Within r²SCAN shifted to the HSE06 gap + spin-orbit coupling, tetragonal BiMg₂Cs₂Sb (space group No. 99) is found to have a n_o(589 nm) of 3.58 and a refractive index at 589 nm for light polarized along c of 3.33.

Within r²SCAN shifted to the HSE06 gap, orthorhombic NH₄BePO₄ (space group No. 33) is found to have a RI at 589 nm (along a) of 1.58, a refractive index for 589 nm light polarised parallel to the b-axis of 1.56 and a refractive index at 589 nm for light polarized along c of 1.56.

Within r²SCAN shifted to the HSE06 gap, Sr6MgRu2O12 (space group C2/m) is found to have an index of refraction at 589 nm for light polarized perpendicular to the ab-plane of 2.30, a refractive index for 589 nm light polarised parallel to the b-axis of 2.55 and a RI at 589 nm (along a) of 2.58.

orthorhombic NpKRb₂O₅ (space group No. 71) was studied in r²SCAN shifted to the HSE06 gap, where its RI at 589 nm (along a) equals 1.88, its refractive index for 589 nm light polarised parallel to the b-axis equals 1.88 and its refractive index at 589 nm for light polarized along c equals 1.90.

Within r²SCAN+rVV10 shifted to the HSE06 gap, triclinic C₁₂H₁₃N₃O₃ (space group No. 2) is found to have a refractive index n at 12° from [100] (λ = 589 nm) of 1.61, a refractive index at 589 nm for light polarized at 46° to b of 1.99 and a refractive index n for 589 nm light polarised at 37° to the c axis of 3.35.

Within r²SCAN shifted to the HSE06 gap, orthorhombic VZnLiO₄ (space group No. 74) is found to have a RI at 589 nm (along a) of 2.19, a refractive index for 589 nm light polarised parallel to the b-axis of 2.17 and a refractive index at 589 nm for light polarized along c of 2.17.

orthorhombic Th₂CuAcN₄ (space group No. 63) was studied in r²SCAN shifted to the HSE06 gap, where its RI at 589 nm (along a) equals 3.19, its refractive index for 589 nm light polarised parallel to the b-axis equals 3.14 and its refractive index at 589 nm for light polarized along c equals 2.99.

rhombohedral Rb₂CeB₂O₆ (space group No. 166) was studied in r²SCAN shifted to the HSE06 gap, where its n_o(589 nm) equals 1.88 and its refractive index at 589 nm for light polarized along c equals 1.74.

monoclinic MoLaO₄Cl (space group No. 12) was studied in r²SCAN shifted to the HSE06 gap, where its refractive index for 589 nm light polarised parallel to the b-axis equals 1.87, its index of refraction at 589 nm for light polarized perpendicular to the ab-plane equals 1.99 and its RI at 589 nm (along a) equals 2.00.

monoclinic KPuO₅As (space group No. 15) was studied in r²SCAN shifted to the HSE06 gap, where its refractive index at 589 nm normal to the bc plane equals 1.74, its refractive index for 589 nm light polarised parallel to the b-axis equals 1.79 and its refractive index at 589 nm for light polarized along c equals 2.15.

Within r²SCAN+rVV10 shifted to the HSE06 gap, monoclinic C₁₀H₁₆Cl₂N₂O₄ (space group No. 14) is found to have a refractive index for 589 nm light polarised parallel to the b-axis of 1.67, a refractive index n for 589 nm light polarised at 17° to the c axis of 1.68 and a refractive index n at 51° from [100] (λ = 589 nm) of 2.12.

AgInTeS (space group Cc) was studied in r²SCAN+rVV10 shifted to the HSE06 gap, where its refractive index n for 589 nm light polarised at 24° to the c axis equals 3.07, its refractive index n at 11° from [100] (λ = 589 nm) equals 3.12 and its refractive index for 589 nm light polarised parallel to the b-axis equals 3.15.

Within r²SCAN+rVV10 shifted to the HSE06 gap, monoclinic TaCaCsS₄ (space group No. 11) is found to have a refractive index (589 nm, nearly ⊥ ab plane) of 2.22, a refractive index for 589 nm light polarised parallel to the b-axis of 2.25 and a refractive index n at 7° from [100] (λ = 589 nm) of 2.29.

Within r²SCAN shifted to the HSE06 gap, monoclinic GaAuS₂ (space group No. 9) is found to have a refractive index for 589 nm light polarised parallel to the b-axis of 2.74, a refractive index n for 589 nm light polarised at 20° to the c axis of 2.76 and a refractive index n at 21° from [100] (λ = 589 nm) of 2.86.

orthorhombic Sn₂BaS₅ (space group No. 56) was studied in r²SCAN+rVV10 shifted to the HSE06 gap, where its RI at 589 nm (along a) equals 2.74, its refractive index for 589 nm light polarised parallel to the b-axis equals 2.77 and its refractive index at 589 nm for light polarized along c equals 2.65.

Rb3TlRu2O8 (space group P-3m1) was studied in r²SCAN shifted to the HSE06 gap, where its n_o(589 nm) equals 2.13 and its refractive index at 589 nm for light polarized along c equals 2.18.

Within r²SCAN shifted to the HSE06 gap, CaLa2PtO6 (space group P21/c) is found to have a refractive index n for 589 nm light polarised at 51° to the c axis of 2.17, a refractive index n at 16° from [100] (λ = 589 nm) of 2.19 and a refractive index for 589 nm light polarised parallel to the b-axis of 2.21.

monoclinic C₃H₇ClN₆ (space group No. 12) was studied in r²SCAN+rVV10 shifted to the HSE06 gap, where its refractive index (589 nm, nearly ⊥ ab plane) equals 1.55, its refractive index n at 4° from [100] (λ = 589 nm) equals 1.86 and its refractive index for 589 nm light polarised parallel to the b-axis equals 1.93.

monoclinic MnN₂H₆Br₂ (space group No. 12) was studied in r²SCAN+U+rVV10 shifted to the HSE06 gap, where its refractive index n at 9° from [100] (λ = 589 nm) equals 1.72, its refractive index for 589 nm light polarised parallel to the b-axis equals 1.81 and its refractive index (589 nm, nearly ⊥ ab plane) equals 1.82.

monoclinic PaLiICl₄ (space group No. 12) was studied in r²SCAN+rVV10 shifted to the HSE06 gap, where its refractive index for 589 nm light polarised parallel to the b-axis equals 1.81, its refractive index n for 589 nm light polarised at 26° to the c axis equals 1.87 and its refractive index n at 37° from [100] (λ = 589 nm) equals 1.94.

monoclinic MnCdH₂Cl₈ (space group No. 12) was studied in r²SCAN+U+rVV10 shifted to the HSE06 gap, where its refractive index for 589 nm light polarised parallel to the b-axis equals 2.14, its refractive index n at 12° from [100] (λ = 589 nm) equals 2.20 and its refractive index n for 589 nm light polarised at 13° to the c axis equals 2.29.

Within r²SCAN+rVV10 shifted to the HSE06 gap, trigonal C₁₀H₈N₄S (space group No. 154) is found to have a n_o(589 nm) of 1.83 and a refractive index at 589 nm for light polarized along c of 1.85.

monoclinic PuCu₂Ba₂Se₅ (space group No. 12) was studied in r²SCAN+rVV10 shifted to the HSE06 gap, where its refractive index n for 589 nm light polarised at 3° to the c axis equals 2.60, its principal refractive index at 589 nm (axis close to the bc-plane normal) equals 2.77 and its refractive index for 589 nm light polarised parallel to the b-axis equals 2.96.

Within r²SCAN+rVV10 shifted to the HSE06 gap, monoclinic PbRb₂S₂ (space group No. 14) is found to have a refractive index for 589 nm light polarised parallel to the b-axis of 2.25, a refractive index n for 589 nm light polarised at 11° to the c axis of 2.27 and a refractive index n at 27° from [100] (λ = 589 nm) of 2.42.

Within r²SCAN shifted to the HSE06 gap, rhombohedral MoMg₃H₆ (space group No. 148) is found to have a n_o(589 nm) of 3.12 and a refractive index at 589 nm for light polarized along c of 4.59.

Within r²SCAN shifted to the HSE06 gap, tetragonal ZrMnCu₂S₄ (space group No. 121) is found to have a n_o(589 nm) of 3.05 and a refractive index at 589 nm for light polarized along c of 3.16.

Within r²SCAN shifted to the HSE06 gap, BaPbSn (space group P3m1) is found to have a n_o(589 nm) of 4.31 and a refractive index at 589 nm for light polarized along c of 3.42.

Na2Ca3Br8 (space group C2/m) was studied in r²SCAN+rVV10 shifted to the HSE06 gap, where its RI at 589 nm (along a) equals 1.76, its index of refraction at 589 nm for light polarized perpendicular to the ab-plane equals 1.77 and its refractive index for 589 nm light polarised parallel to the b-axis equals 1.77.

hexagonal AlNa₃K₆Sb₄ (space group No. 194) was studied in r²SCAN+rVV10 shifted to the HSE06 gap, where its n_o(589 nm) equals 3.66 and its refractive index at 589 nm for light polarized along c equals 3.04.

C10H22N2O (space group C2/c) was studied in r²SCAN+rVV10 shifted to the HSE06 gap, where its refractive index n at 15° from [100] (λ = 589 nm) equals 1.61, its refractive index for 589 nm light polarised parallel to the b-axis equals 1.62 and its refractive index n for 589 nm light polarised at 16° to the c axis equals 1.62.

AgAuF5 (space group C2/c) was studied in r²SCAN+rVV10 shifted to the HSE06 gap, where its refractive index n at 5° from [100] (λ = 589 nm) equals 1.82, its refractive index for 589 nm light polarised parallel to the b-axis equals 2.09 and its refractive index (589 nm, nearly ⊥ ab plane) equals 3.15.

Within r²SCAN+U shifted to the HSE06 gap, monoclinic CaMnP₂O₈ (space group No. 12) is found to have a refractive index n at 34° from [100] (λ = 589 nm) of 1.95, a refractive index at 589 nm for light polarized at 5° to b of 2.02 and a refractive index n for 589 nm light polarised at 32° to the c axis of 2.04.